Calculated properties

We ran DFT (r2SCAN) on Si:Hf0.5Zr0.5O2 in the antipolar Pbca phase, 6.25 cation% Si (clamped to the polar phase's (001) plane at -1% biaxial strain, in its own lowest orientation, one quasi-random Hf15Zr15Si2O64 cell) (remark: not checked against measurements; the monoclinic phase is strongly distorted) and found that its energy relative to the monoclinic film is 51.8 meV per formula unit. When antipolar orthorhombic (Pbca) ZrO2 with Si on 6.25% of the cation sites (clamped to the polar phase's (111) plane at +3% biaxial strain, in its own lowest orientation, one quasi-random Zr30Si2O64 cell) is calculated with DFT (r2SCAN) (remark: not checked against measurements), the energy relative to the monoclinic film is 89.8 meV per formula unit.